Calculated properties

Q: What does rev-vdW-DF2 give for atomic I adsorbed on Si-terminated C54-TiSi2(111) precovered with 15.4 F per nm² (surface cell area 1.36 nm²) (remark: the surface itself rearranges; the layer rearranges into a lower form than its reference; the layer has a lower arrangement that the search missed; may include a further rebuilding of the surface)?
A: The shortest bond from adsorbate I to surface Si is 2.44 Å.